Computed values

TaN in P-62m, hexagonal, P bound to the N vacancy, phosphorus with 5 Ta and 2 N in its coordination shell | r²SCAN | closest P-Ta contact 2.24 Å | closest P-N contact 2.82 Å | distance from P to the nearest ideal N lattice site (vacant) 0.12 Å